Compound & Method & Internuclear distance of the C–H bond [Å] & Internuclear distance of the C–C bond [Å] & Internuclear distance of the C–N bond [Å] \\
\hline
gaseous pyrimidine & ωB97X-D3(BJ) & 1.087 & 1.386 & 1.332 \\